Se diffusion along the coincidence interface of Rh(111) with Al-terminated α-Al2O3(0001), matched at 3:1 surface cells, rotated by 30°, Al2O3 strained by -2.2% and -2.2%
functional: RPBE
remark: the same calculation in r2SCAN missed its lab check; an idealized interface; the cell's two interfaces act on each other across the thin layer
energy of the substitutional Se above the most stable state of Se there: 0.00 eV
energy of the pair of substitutional Se and a vacancy on Rh sites above the most stable state of Se there: 0.30 eV